decomposition of adsorbed Ru(PF3)5 to adsorbed Ru(PF3)4 and PF3 over the ruthenium (0001) surface with 1.9 preadsorbed PF3 per square nanometer, lateral cell area: 1.59 nm² by RPBE//rev-vdW-DF2 (remark: the saddle is mainly another motion than the bond's breaking; the clean surface's value is doubtful; further bonds break past the saddle) => change in apparent activation energy relative to the clean surface, both measured from the gas phase 0.03 eV
reaction Mo(CH2CHCH2)Cp(CO)2* → MoCp(CO)2* + CH2CHCH2* on Mo(321) precovered with 10.8 H per nm², lateral cell area: 1.67 nm² by r2SCAN+rVV10//rev-vdW-DF2 (remark: the same calculation in rev-vdW-DF2 missed its lab check on clean surfaces' barriers; the clean surface was searched harder than the layer; the clean surface's value is doubtful; it binds differently on the clean surface) => change in apparent activation energy relative to the clean surface, both measured from the gas phase 2.89 eV
reaction Ir(hfac)(CO)2* + O* → Ir(CF3C(O)CC(CF3)O)(CO)2* + OH* on Ir(211) precovered with 5.5 O per nm², 1.82 nm² cell, hfac: hexafluoroacetylacetonate by optB88-vdW//rev-vdW-DF2 (remark: the same calculation in rev-vdW-DF2 missed its lab check on clean surfaces' barriers; the layer rearranges into a higher form than its reference, and a lower one may exist; the search may have missed a lower arrangement of the layer; the clean surface's cell may differ in width) => change in apparent activation energy relative to the clean surface, both measured from the gas phase 2.17 eV